Computed values

[DFT-r2SCAN] GaInLa2O6 (R-3, No. 148) (remark: doubtful: the cell and its end members may not have kept one structure): alloy formation enthalpy from the R-3c parent compounds LaGaO3 and LaInO3 = 11.49 meV/atom